amorphous phase of La$_2$Si$_2$O$_7$, reaction Si-O + CH3OH → Si-OCH3 + H-O of one molecule with one Si-O bond, at one 1.63 Å bond picked for a low transition state and for a low product, with the attacked Si bonded to 4 O, and the leaving O to 1 Si and 2 La at angles of 100° and 130° to the bond
functional: PBE0-D3(BJ) on r2SCAN+rVV10 geometries
remark: a learned potential made the glass; the highest of 2 saddles
calculated E$_g$ (Γ point, TS): 6.83 eV

amorphous phase of GeSe, reaction Ge-Ge + H2 → Ge-H + H-Ge of one molecule with one Ge-Ge bond, at one 2.7 Å bond picked for a low transition state, with the attacked Ge bonded to 3 Se and 1 Ge, and the leaving Ge to 2 Se and 2 Ge at angles of 101°, 113° and 127° to the bond
functional: r2SCAN+rVV10
remark: a learned potential made the glass
calculated E$_{LUMO}$ − E$_{HOMO}$ at Γ for the starting cell without the molecule: 0.90 eV
calculated supercell band gap at Γ with the unreacted molecule nearby: 0.84 eV
calculated E$_g$ (Γ point, TS): 0.82 eV
calculated Γ-point band gap of the product supercell: 0.85 eV